When the reaction O-H* + MoO2(acac)2 → O-MoO(OH)(acac)2* (MoO2(acac)2 = bis(acetylacetonato)dioxomolybdenum) on a-Ta2O5 with a surface OH coverage of 4.7 per nm² (supercell area 1.27 nm², p_gas = 10 Pa) is calculated with transition-state theory on rev-vdW-DF2//r²SCAN+rVV10 (remark: this method missed its lab check on sticking probabilities; one patch of a glass that a learned potential made; the product can fall back, so it assumes a further step that takes 1 s; the slab has a lower form; with estimated vibrations), the log10(net TOF / s⁻¹) at 150 °C, without competing reactions is -10.3, the log10(net TOF / s⁻¹) at 250 °C, without competing reactions is -10.9, the log10(net TOF / s⁻¹) at 350 °C, without competing reactions is -12.1 and the log10(net TOF / s⁻¹) at 450 °C, without competing reactions is -12.9.
We ran r²SCAN molecular dynamics on the O PKA in MgO in Fm-3m (184-atom simulation box at 0 K, one trajectory at recoil energy 35.7 eV, 6 bonded Mg neighbours, knock-on along [-0.38 0.53 1] at 33° to the direction towards one of them, Mg atom 1.8 Å forward along the recoil axis and 1.1 Å off it) and found that its distance of the primary knock-on atom (PKA) from its initial position at 2.71 fs is 0.56 Å, its distance of the primary knock-on atom (PKA) from its initial position at 3.8 fs is 0.77 Å, its distance of the primary knock-on atom (PKA) from its initial position at 5.49 fs is 1.08 Å, its distance of the primary knock-on atom (PKA) from its initial position at 8.62 fs is 1.56 Å, its distance of the primary knock-on atom (PKA) from its initial position at 12.32 fs is 2.05 Å and its distance of the primary knock-on atom (PKA) from its initial position at 19.3 fs is 2.66 Å.
When TaCl5 adsorbed on dried amorphous SiO2, with strained, exposed Si and 1.4 free OH per nm² (coverage 0.69 per nm², intact) is calculated with r²SCAN+rVV10 (remark: this method missed its lab check; one small patch, and a learned potential made the glass; the surface is metastable, as it has a lower form; at best metastable, as a reacted form is lower in r2SCAN+rVV10; a bond of the surface opens), the adsorption energy E_ads (negative = exothermic) is -1.31 eV.
When AlI adsorbed on the Mo(110) surface is calculated with RPBE//rev-vdW-DF2 (remark: the same calculation in rev-vdW-DF2 missed its lab check), the E_ads (negative if bound) is -2.39 eV and the energy of formation from Al(s), HI(g) and H2(g) is -1.98 eV.